| Crystal | System | Method | Zero-point energy [eV] |
|---|---|---|---|
| gaseous Y(NCO)3⁻ | doublet, anion of: tris(isocyanato)yttrium | ωB97X-D3(BJ) | 1.038 |
| gaseous Ti(NEt2)4⁺ | doublet, cation of: tetrakis(diethylamido)titanium | ωB97X-D3(BJ) | 15.259 |
| gaseous YH(NEtMe)2 | name: bis(ethylmethylamido)hydridoyttrium | ωB97X-D3(BJ) | 6.121 |
| gaseous Y(iPr)Cl2⁻ | doublet, anion of: dichloro(isopropyl)yttrium | ωB97X-D3(BJ) | 2.522 |
| gaseous MoCl5(hmds)⁻ | doublet, anion of: (bis(trimethylsilyl)amido)pentachloromolybdenum | ωB97X-D3(BJ) | 6.530 |
| gaseous HfCl3(hmds)⁺ | doublet, cation of: (bis(trimethylsilyl)amido)trichlorohafnium | ωB97X-D3(BJ) | 6.361 |
| gaseous SeCl(NiPr2) | name: chloro(diisopropylamido)selenium | ωB97X-D3(BJ) | 5.399 |
| gaseous InCl2(hmds)⁻ | doublet, anion of: (bis(trimethylsilyl)amido)dichloroindium | ωB97X-D3(BJ) | 6.305 |